Sn5Si2Ge7 (No. 160), neutral H_i, vs. pure elements, 42 atoms/cell
functional: PET-OMAD-S (machine-learned potential)
defect formation enthalpy ΔHf: 0.9 eV

D019 Ni3Sn(10-10) surface, 9.1 Å slab
functional: vdW-DF3-opt2
work function: 4.7 eV

Nb2Rh(101) surface (No. 140), 8.0 Å slab
functional: r2SCAN+SOC
work function: 4.3 eV

SrRuIrGa2(100) surface (No. 119), 8.5 Å slab
functional: r2SCAN+SOC
work function: 3.9 eV

hexagonal close-packed elemental tin(11-20) surface, 11.8 Å slab
functional: rVV10
remark: doubtful: it includes the strain energy of another functional's geometry
surface energy: 0.6 J m-2
experimental value: Sn (I41/amd): mean surface energy = 0.685 J/m² (in Sn vapour, wire stretching)

Ga6PAs5 (No. 115), neutral Ga_As (site 3 of 3), calculated in a cell of 24 atoms
functional: hybrid DFT (HSE06)
computed energy gap between occupied and unoccupied states: 0.000 eV

CoPt3 (No. 221), Mg_Pt, substituted fraction x = 1/24
functional: DFT (PBEsol)
DOS near EF (about ±0.4 eV): 1.270 states/eV per atom
DOS spin polarization near EF: -46.22 %
maximum spin magnetic moment on a single atom: 1.885 Bohr magnetons

La2PuB6C3 (No. 166)
functional: DFT (r2SCAN)
remark: not the ground state
total magnetic moment per atom: 0.4 Bohr magnetons per atom

Ca3Ga3Si2TaO14 (P321), S substituting for O (next to 1 Ga and 1 Ta), 1 in 28
functional: DFT (PBEsol)
remark: doubtful: the cell isn't fully relaxed
computed largest energy gap near the Fermi level: 3.189 eV
computed energy gap between occupied and unoccupied states: 3.189 eV

AgAlSe2O8 (No. 12), Ta_Se, substituted fraction x = 1/8
functional: DFT (r2SCAN)
total spin moment per cell: 1 Bohr magnetons
maximum spin magnetic moment on a single atom: 0.367 Bohr magnetons

hafnium trisulphide (No. 11), Zr_Hf, substituted fraction x = 1/12
functional: r2SCAN+D3(BJ)-ATM
substitution energy: -0.2 eV

RbNaTlBi, film, in (11-20) orientation,, ≈11-Å-thick layer with the outermost Na substituted by K, indices in the ordered crystal's lattice basis
functional: hybrid DFT (HSE06)
computed E_gap: 1.0 eV

BaIn4Sb2 (C2/m)
functional: DFT (PBEsol)
formation energy per atom: -0.3 eV atom⁻¹

Fe2Co5Si (No. 55)
functional: hybrid DFT (HSE06)
DOS near EF (about ±0.4 eV): 0.311 states/eV per atom
DOS spin polarization near EF: -27.13 %
maximum spin magnetic moment on a single atom: 3.235 Bohr magnetons

Al8AsP3Sb4 (No. 166)
functional: DFT (r2SCAN)
DOS near EF (about ±0.4 eV): 0.319 states/eV per atom
alloy formation enthalpy from the R-3m parent compounds Al2AsSb and Al2PSb: 2.904 meV atom⁻¹

Co3B2O6 (Pnnm), Cu substituting for Co (site 1 of 2), 1 in 12
functional: SOGGA11
remark: not the ground state
total spin moment per cell: 34 Bohr magnetons
maximum spin magnetic moment on a single atom: 2.661 Bohr magnetons

ordered Mg0.5Zn0.5S (No. 8)
functional: PET-OMat-S (machine-learned potential)
formation energy per atom: -1.1 eV atom⁻¹

Ca2Pd3AuGa4 (No. 115), neutral Au_Ca, vs. pure elements, 30 atoms/cell
functional: hybrid DFT (HSE06)
remark: doubtful: it includes the strain energy of another functional's geometry
defect formation enthalpy ΔHf: 2.3 eV

manganous sulfide (No. 36)
functional: DD-r2SCANH
computed largest energy gap near the Fermi level: 3.093 eV
computed energy gap between occupied and unoccupied states: 3.093 eV
maximum spin magnetic moment on a single atom: 4.206 Bohr magnetons
experimental value: MnS (α, Fm-3m): ordered moment = 5 μB (for Mn, 4.2 K)

Y2Rh3Si (No. 166), neutral B_i, vs. pure elements, 24 atoms/cell
functional: r2SCAN+D3(BJ)
defect formation enthalpy ΔHf: 1.3 eV

Hg3Zn3S4Se2 (Pmm2), Li substituting for Zn (site 3 of 3), 1 in 6
functional: DFT (r2SCAN)
unit-cell parameter a: 4.002 Å
b-axis lattice constant: 4.043 Å
cell length c: 17.51 Å
mean dopant–neighbour distance over the 4 closest atoms: 2.417 Å
atomic volume change ΔΩ/Ω0: -0.097 %

Ba2AuP (No. 166)
functional: DFT (PBEsol)
CBM effective mass: 0.25 m₀

Ca2Au3Zn4Sn (No. 115)
functional: DFT (PBEsol)
DOS near EF (about ±0.4 eV): 0.405 states/eV per atom

ordered In0.25Al0.75As (No. 25)
functional: GFN1-xTB (tight binding)
average volume per atom: 23 Å³ per atom